DFT results

the gas-phase dissociative electron attachment e⁻ + c-C3F6O → C3F5O (SMILES FC(F)(F)[C]1OC1(F)F) + F⁻ (parent molecule: hexafluoropropylene oxide) was studied in r2SCAN-D4//ωB97X-D3(BJ) (remark: not checked against measurements), where its 0 K thermochemical threshold energy equals 1.64 eV.
the loss of H⁻ from RuH₂F on gas-phase electron attachment to leave neutral RuHF was studied in r2SCAN-D4//ωB97X-D3(BJ) (remark: not checked against measurements; a species has a lower, rearranged form; a ground state's spin is unsure), where its 0 K thermochemical threshold energy equals 1.79 eV.